Calculated properties

crystal & symmetry & method & remark & magnetic moment per atom [μB per atom] \\
\hline
Y$_{3}$GaTe$_{6}$ & Fdd2 & r2SCAN+rVV10 & - & 0.0 \\
Mg(OH)F & Pnma & PBE & - & 0.0 \\
CsIrO$_{4}$ & Pnma & r2SCAN & - & 0.0 \\
RbCuBr$_{3}$ & Pm$\bar{3}$m & PBEsol & - & 0.0 \\
GdNiIr$_{4}$ & Pmmm & r2SCAN & - & 1.1 \\
Rb2RhH5 & Cmcm & r2SCAN & - & 0.0 \\
LiAlS$_{2}$ & I$\bar{4}$2d & PBE0 & - & 0.0 \\
DyCu4Pb & F-43m & r2SCAN & 4f moments left out & 0.0 \\
Fe$_{2}$Co$_{4}$ZnAs & P4/mmm & r2SCAN & - & 1.4 \\
K2 Na1 O10 Sc3 Zr2 & Cm & r2SCAN+rVV10 & - & 0.0 \\
EuScNbB$_{6}$ & P6mm & r2SCAN & - & 0.0 \\
EuLuCuS$_{3}$ & Cmcm & r2SCAN & the magnetic order is undecided & 1.2 \\
PtIrF$_{8}$ & C2 & r2SCAN & - & 0.1 \\
LiPdRhF$_{6}$ & P$\bar{3}$1c & r2SCAN & - & 0.0 \\
Li$_{5}$V$_{3}$O$_{8}$ & C2/c & r2SCAN+U & the magnetic order is undecided & 0.0 \\
SrZnAs2 & Pnma & r2SCAN & - & 0.0 \\